Calculated properties

Within DFT-PBEsol, Mg substituting for Si at the coincidence interface of Si-terminated CoSi2(111) with N-terminated WC-type TaN(0001) (one solute atom per 0.86 nm², matched at 7:12 surface cells, rotated by 10.9°, TaN strained by -2.2% and -2.2%) (remark: not checked against measurements; an idealized interface, with no sites tried inside the TaN; a lower structure may exist; the clean interface may be only metastable) is found to have a segregation energy at the most stable site, relative to a substitutional site in bulk CoSi2 (negative = favorable segregation) of -1.11 eV.
Within DFT-r2SCAN, Cu substituting for Co at the coincidence interface of Si-terminated CoSi2(111) with bcc Ta(110) (interfacial solute density of one atom per 1.22 nm², 5:8 surface cells in coincidence at 24.7°, tantalum layer strained by 0.5% and -1.5%) (remark: not checked against measurements; an idealized interface, with no sites tried inside the Ta) is found to have a segregation energy at the most stable site, relative to a substitutional site in bulk CoSi2 (negative = favorable segregation) of 0.05 eV.
Ni substituting for Co at the Σ5 (310)[001] symmetric tilt grain boundary in fluorite CoSi2 (segregation site: most compressed Co, boundary area per solute atom = 0.89 nm²) was studied in DFT-r2SCAN (remark: not checked against measurements), where its segregation energy relative to a substitutional site in bulk CoSi2 (negative = favorable segregation) equals 0.19 eV.
Mn substituting for Si at the coincidence interface of Si-terminated CoSi2(111) with Si-terminated 3C-SiC(111) (one solute atom per 1.10 nm², matched at 9:13 surface cells, rotated by 13.9°, SiC strained by 1.5% and 1.5%) was studied in DFT-r2SCAN (remark: not checked against measurements; an idealized interface, with no sites tried inside the SiC), where its segregation energy at the most stable site, relative to a substitutional site in bulk CoSi2 (negative = favorable segregation) equals -0.52 eV.